We ran GAM on GdOCl (gadolinium oxychloride) [P4/nmm] and found that its average volume per atom is 18.5 Å3/atom. We ran DFT-LDA on Na₄Si₃Ge [Pmm2] ((010) in-plane biaxial strain of +1%, no out-of-plane cell relaxation) and found that its calculated bandgap energy is 0.00 eV. We ran TASK on HT-copper(I) cyanide (in the AgCN lattice) and found that its mh* (harmonic average over directions) is 3.151 m_0. We ran mBEEF on V3Fe4 [I4/mmm] (remark: doubtful) and found that its N(E) within ~0.2 eV of EF is 0.470 states/eV per atom, its spin polarization near EF is 4.61 % and its maximum site-projected spin moment is 2.409 μB. We ran DFT (r2SCAN) on W₃MoO₁₂ [I4mm] (under an applied pressure of 3 GPa) and found that its average volume per atom is 13.8 Å3/atom. When Fe₆IrPdAl₈ [I4/mmm] is calculated with vdW-DF-C09, the magnetic moment per atom is 0.20 μB per atom. When Nb3Ru5Co4 [Pmmm] is calculated with MACE-MPA-0 (machine-learned potential), the lowest optical phonon frequency at Γ (imaginary shown as negative) is 88.03 cm⁻¹. When RuCu₃Al₅ [I4̄m2] (-2.4% uniaxial strain parallel to [100]) is calculated with DFT-LDA, the N(E) within ~0.2 eV of EF is 0.461 states/eV per atom. When Cd₅ZnS₂Te₄ [Cm] (biaxial ε∥ = -1.5%, (001) plane) is calculated with hybrid DFT (HSE06), the calculated bandgap energy is 1.37 eV. We ran DFT (PBEsol) on 1T-VSe2 [P-3m1] and found that its N(E) within ~0.2 eV of EF is 0.553 states/eV per atom, its average electron speed at the Fermi level is 2.900 10⁵ m/s, its spin polarization near EF is 1.61 % and its maximum site-projected spin moment is 0.749 μB. When WTa₂Al₈ [C2/m] (-1% uniaxial strain parallel to [001]) is calculated with DFT (r2SCAN), the calculated bandgap energy is 0.00 eV. We ran DFT-LDA on BaAu₂SiS₃Se [P1] (P1 site ordering, fraction of unlike pairs = 50%) and found that its calculated bandgap energy is 0.98 eV. We ran DFT (r2SCAN) on Mo₃C [Pnma] and found that its ρ_calc is 9.727 g/cm³, its mean nearest-neighbour (NN) spacing is 2.177 Å, its unit-cell edge length a is 5.578 Å, its b lattice parameter is 7.407 Å, its unit-cell edge length c is 4.956 Å and its avg. NN distance at the Mo site (2 neighbors) is 2.204 Å. We ran DFT (PBEsol) on Pb2AlNbO6 [Fm-3m] (+1.2% uniaxial strain along [110]) and found that its mh* (harmonic average over directions) is 0.411 m_0, its ΔE vs. the undeformed cell is 1.216 meV/atom and its uniaxial tensile stress (negative in compression) is 2.949 GPa. We ran DFT (PBEsol) on Pd₂AgCu₂In [P3m1] and found that its N(E) within ~0.2 eV of EF is 0.332 states/eV per atom. We ran PET-OMat-S (machine-learned potential) on Mo₂WSi₃C₆ [P3m1] and found that its lowest optical phonon frequency at Γ (imaginary shown as negative) is 49.66 cm⁻¹. When FeRhPt₄ [Amm2] is calculated with DFT (PBEsol), the N(E) within ~0.2 eV of EF is 1.240 states/eV per atom, the spin polarization near EF is 17.07 % and the maximum site-projected spin moment is 3.131 μB. We ran hybrid DFT (HSE06) on Ni7Al [I4/mmm] (remark: doubtful) and found that its average volume per atom is 11.0 Å3/atom. We ran hybrid DFT (HSE06) on Ti₄NiAg [P4/mmm] (biaxial ε∥ = -1%, (110) plane) and found that its average volume per atom is 15.6 Å3/atom. We ran DFT (r2SCAN) on NaBe₂Zn₂P₃ [R3̄m] (R3̄m site ordering, fraction of unlike pairs = 100%) and found that its average volume per atom is 16.6 Å3/atom. When GaAl6Sb4As3 [R3m] (-1.5% biaxial strain in the (0001) plane) is calculated with DFT (PBEsol), the mh* (harmonic average over directions) is 0.180 m_0, the ΔE vs. the undeformed cell is 4.956 meV/atom and the direction-averaged in-plane stress σip (positive for tension) is -2.018 GPa. We ran PET-OMat-S (machine-learned potential) on Na2UBr6 [Fm-3m] (remark: without LO-TO splitting) and found that its highest phonon wavenumber at q = 0 (without LO–TO splitting) is 188 cm⁻¹. We ran hybrid DFT (HSE06) on NaCu₂VS₄ [P4̄2m] (-1.2% uniaxial strain parallel to [110]) and found that its calculated minimum vertical band gap is 2.176 eV, its ΔE vs. the undeformed cell is 0.573 meV/atom and its uniaxial tensile stress (negative in compression) is -0.494 GPa. When La₂Ni₃ [Cmce] is calculated with MS2, the N(E) within ~0.2 eV of EF is 0.812 states/eV per atom. When Ag₂ReCl₆ (silver hexachlororhenate) [Fm3̄m] is calculated with DFT (PBEsol), the magnetic moment per atom is 0.33 μB per atom. When ErZrCo₂ [Fm3̄m] ((110) in-plane biaxial strain of +3%, no out-of-plane cell relaxation) is calculated with MACE-MPA-0 (machine-learned potential), the ΔE vs. the undeformed cell is 22.20 meV/atom and the direction-averaged in-plane stress σip (positive for tension) is 6.453 GPa. When Cr₂Ni₃ [I4/mmm] (in the Cr₂Rh₃ lattice) is calculated with DFT (PBEsol), the N(E) within ~0.2 eV of EF is 1.506 states/eV per atom. We ran TM on Ba₃SrFe₂Se₉ [P3m1] (remark: not the ground state) and found that its N(E) within ~0.4 eV of EF is 0.585 states/eV per atom and its maximum site-projected spin moment is 2.928 μB. We ran HLE16 on PbNi2Br6 [P-31m] (remark: doubtful) and found that its me* is 2.64 m_0. We ran hybrid DFT (HSE06) on NaAuTeSe₂ [C2/c] and found that its calculated minimum vertical band gap is 1.506 eV and its mh* (harmonic average over directions) is 0.461 m_0. We ran HSE06+D3 on SeOF2 [Pca21] and found that its calculated minimum vertical band gap is 5.625 eV. When RbCeS2 [R-3m] (+6.75% shear strain between [11-20] and [0001]) is calculated with mTASK, the maximum site-projected spin moment is 0.992 μB.